{"formula": "m-hafnia", "case": "silicon incorporated on the hafnium sublattice adjacent to nitrogen incorporated on the oxygen sublattice, net charge -1, oxygen site of coordination number 4, defect symmetry C1", "xc": "r²SCAN", "mean separation of the defect's silicon atom from 3 neighbouring oxygen atoms [Å]": 1.677, "nitrogen–silicon bond distance in the defect center [Å]": 1.757, "net spin magnetic moment [Bohr magnetons]": 0}
{"formula": "HZO (HfZrO4)", "sg": "Pc, no. 7", "case": "silicon incorporated on the hafnium sublattice, polar o-phase, Hf/Zr on alternating (001) planes, q = 0, defect point group C1", "xc": "RPBE at r2SCAN's lattice", "remark": "the structure may be metastable in r2SCAN", "mean separation of the defect's silicon atom from 3 neighbouring oxygen atoms [Å]": 1.637}